DFT results

| crystal | case | theory | remark | result |
|---|---|---|---|---|
| vitreous GeS2 | one CO2 molecule, at the transition state in the bottleneck of one simulation cell, centered 1.87 Å from the nearest atom of the unperturbed glass, shortest contact O···S 2.87 Å | r²SCAN+rVV10 | a learned potential made the glass | highest harmonic vibrational wavenumber of the guest in the rigid glass 2370 cm^-1; 2nd highest harmonic frequency of the guest (host atoms fixed) 1330 cm^-1; 3rd largest harmonic wavenumber of the guest species with the host immobilized 580 cm^-1; 4th highest harmonic vibrational wavenumber of the guest in the rigid glass 550 cm^-1; 5th highest harmonic vibrational wavenumber of the guest in the rigid glass 190 cm^-1; 6th highest harmonic vibrational wavenumber of the guest in the rigid glass 170 cm^-1 |
| amorphous organosilicate dielectric (SiCOH) containing one -CH3 group per silicon atom (simulated as Si22C22O33H66) | one NO molecule, solute at rest in its lowest-energy site in one amorphous cell, centred 2.36 Å from the nearest atom of the solute-free host, minimum solute–host separation r(O–H) = 2.67 Å | r²SCAN+rVV10 | the glass is a bond-switching model; the search can miss sites where the gas takes an electron or reacts | highest harmonic vibrational wavenumber of the guest in the rigid glass 1970 cm^-1; 2nd highest harmonic frequency of the guest (host atoms fixed) 130 cm^-1; 3rd largest harmonic wavenumber of the guest species with the host immobilized 110 cm^-1; 4th highest harmonic vibrational wavenumber of the guest in the rigid glass 90 cm^-1; 5th highest harmonic vibrational wavenumber of the guest in the rigid glass 60 cm^-1; 6th highest harmonic vibrational wavenumber of the guest in the rigid glass 50 cm^-1 |
| vitreous CaMgSi2O6 | one H2O molecule, at the transition state in the bottleneck of one simulation cell, centered 1.51 Å from the nearest atom of the unperturbed glass, shortest contact H···O 1.24 Å | r²SCAN+rVV10 | a learned potential made the glass; bonds of the glass change; for the intact gas, which may also react with the glass; the gas reacts beyond the saddle; a lower path may be missing | highest harmonic vibrational wavenumber of the guest in the rigid glass 3170 cm^-1; 2nd highest harmonic frequency of the guest (host atoms fixed) 1560 cm^-1; 3rd largest harmonic wavenumber of the guest species with the host immobilized 1370 cm^-1; 4th highest harmonic vibrational wavenumber of the guest in the rigid glass 1230 cm^-1; 5th highest harmonic vibrational wavenumber of the guest in the rigid glass 1230 cm^-1; 6th highest harmonic vibrational wavenumber of the guest in the rigid glass 1000 cm^-1 |
| hydrogenated amorphous Si network (H12Si108) in which 10% of the atoms are H | one Xe atom, solute at rest in its lowest-energy site in one amorphous cell, centred 2.55 Å from the nearest atom of the solute-free host, minimum solute–host separation r(Xe–H) = 2.72 Å | r²SCAN+rVV10 | a learned potential made the glass | highest harmonic vibrational wavenumber of the guest in the rigid glass 80 cm^-1; 2nd highest harmonic frequency of the guest (host atoms fixed) 60 cm^-1; 3rd largest harmonic wavenumber of the guest species with the host immobilized 40 cm^-1 |